{"compound": "spinel zinc manganite", "system": "start: r²SCAN", "method": "G₀W₀@r2SCAN", "r2SCAN+G0W0 band gap [eV]": 2.55, "spin-conserving Eg^dir (G0W0/r²SCAN) [eV]": 2.64, "splitting between majority- and minority-spin conduction band minima in r²SCAN-based G0W0 [eV]": 0.00, "spin splitting ΔE_VBM (G₀W₀/r²SCAN) [eV]": 0.00, "measured": "band gap = 1.7 eV (spinel, p-type)"}